Calculated properties

According to r2SCAN+rVV10, a Cl atom (bonded to 3 Ag of the surface) of the adsorbed product of the step MoCl5 → MoCl4* + Cl* on clean (111) surface of silver (surface coverage 0.87 nm⁻²) (remark: may be in another magnetic state; the product may have lower forms) has a distance from Cl to the nearest surface Ag atom of 2.60 Å, a maximum bond length r_max(Cl–Ag_surf) of 2.62 Å and a z coordinate relative to the highest non-hydrogen atom of the slab without adsorbate of 2.0 Å.